Computed values

DFT (PBEsol) predicts that a (0001) film of Ir3Rh (about 11 Å thick, with Cu for the outermost Ir) has a vacuum work function of 4.92 eV.
PET-MAD-S 1.6 (machine-learned potential) gives K2Po (space group Fm-3m) a ΔH_f of -1.12 eV/atom.
hybrid DFT (HSE06) gives a neutral Sn-on-Se antisite (next to 1 Ca and 5 Sn) in CaSn3Se4 (space group Cmmm) (32-atom cell) a calculated occupied-unoccupied gap of 0.000 eV.
HSE06+D3(BJ) predicts that a sheet of NbMoS4 (space group Pmmn) (1 layer) has a calculated E_g of 0.00 eV.
HSEsol gives O-site S in a sheet of Sr2ZnO2I2 (1 in 8) a calculated largest eigenvalue gap in the neighborhood of the Fermi level of 2.766 eV and a calculated occupied-unoccupied gap of 2.766 eV.
PET-MAD-S 1.6 (machine-learned potential) predicts that BaCu2Sb2 (space group P4/nmm) has a cell volume per atom of 23.5 Å³ per atom.
rMS-RPBEl gives Mn substituting for Pb in PbSe2 (space group I4/mcm) (1 in 8) a substitution energy E_sub of 0.32 eV.
SevenNet-0 (machine-learned potential) gives the (11-20) surface plane of CoCuIn3 (space group P3m1) (6.6 Å film) a specific surface energy of 0.68 J/m².
r2SCAN+D4 gives the (11-20) surface plane of ordered In0.75Al0.25P (space group R-3m) (7.6 Å film) a vacuum work function of 5.13 eV.
r2SCAN+rVV10 predicts that the (11-20) surface plane of potassium hexafluoroiridate(V) (KIrF6) (space group R-3m) (11.4 Å film) has a CBM depth below vacuum of 7.13 eV.
hybrid DFT (HSE06) predicts that the (001) surface plane of CaInF6 (space group Fm-3m) (17.2 Å film) has a calculated E_g of 0.00 eV.
optB88-vdW predicts that Sn-site Pb (next to 10 Nb and 2 Ta) in Ta2Nb10Sn3As (space group Pmmm) (1 in 6) (remark: doubtful: it includes the strain energy of another functional's geometry) has a substitution energy E_sub of 1.05 eV.